Calculated properties

compound & theory & remark & energy relative to the P3m1 structure [meV/atom] \\
\hline
2H-SiC & DFT-LDA & doubtful: it includes the strain energy of another functional's geometry & 4.73 \\